DFT results

the bcc Mo(110) / 3.1 O atoms per nm² / hcp Ru(0001) junction (listed from the bottom up, matched at 14:15 surface cells, strained by up to 1.4%, each crystal's close-packed rows turned from the last one's by 11°) was studied in DFT (r2SCAN) (remark: an idealized interface), where its average Bader charge of O atoms in the interlayer equals -1.18 e, its shortest O-Mo contact equals 1.97 Å and its shortest O-Ru contact equals 3.29 Å.
a junction of two Cu3Au-type Al3Sc(111) electrodes separated by a layer of O with an areal density of 8.1 atoms nm⁻² (listed from the bottom up, close-packed rows parallel, the two leads aligned) was studied in DFT (r2SCAN) (remark: an idealized interface; a lower structure may exist), where its average Bader charge of O atoms in the interlayer equals -1.81 e, its shortest O-Al contact equals 1.79 Å and its shortest O-Sc contact equals 2.05 Å.